PbAl2Te4 [I422]
functional: Meep, on r²SCAN+rVV10 with the gap of HSE06
wire-grid PER at 248 nm: 35.3 dB
248 nm transmittance as a wire-grid polarizer: 44 %

Mo7N8 [P2/m]
functional: r²SCAN
crystal density: 8.33 g/cc
energy relative to competing phases: 55 meV atom⁻¹
cohesive energy: 5.71 eV per atom
DOS at the Fermi level: 0.30 per eV per atom

Tl2SrTe2 [P4/nmm, tetragonal]
functional: HSE06
smallest HSE06 direct gap between the first and second conduction bands near the band edge (up to 5 eV): 1.13 eV
HSE06 max(⟨me*⟩, ⟨mh*⟩): 0.31 m0

Ga2SeS [P63mc]
functional: HSE06
smallest HSE06 direct gap between the first and second conduction bands near the band edge (up to 5 eV): 0.28 eV
limited density-of-states mass md for electrons with the HSE06 hybrid functional: 1.41 m0